| Crystal | Symmetry | Method | Remark | Result | lab value |
|---|---|---|---|---|---|
| DyCu31O48 | R3 | r2SCAN+U | 4f moments left out | maximum local magnetic moment 0.90 Bohr magnetons; μ_0M_s 0.03 T | - |
| CuO2 | P21/c | r2SCAN+U+rVV10 | - | maximum local magnetic moment 0.63 Bohr magnetons; μ_0M_s 0.00 T; energy advantage of parallel spin alignment over the best alternative arrangement -42 meV per magnetic atom | - |
| NaLa2Ti6Bi10 | Fmmm | r2SCAN+rVV10 | the magnetic order is undecided | maximum local magnetic moment 0.07 Bohr magnetons; μ_0M_s 0.01 T; abs((N_↑ − N_↓)/(N_↑ + N_↓)) at E_F 8 %; energy advantage of parallel spin alignment over the best alternative arrangement 1.9 meV per magnetic atom | - |
| Co2TiGe | Fm-3m | r²SCAN | - | maximum local magnetic moment 1.20 Bohr magnetons; μ_0M_s 0.48 T; abs((N_↑ − N_↓)/(N_↑ + N_↓)) at E_F 100 %; energy advantage of parallel spin alignment over the best alternative arrangement 141 meV per magnetic atom | saturation moment per atom 0.485 μB (L2_1) |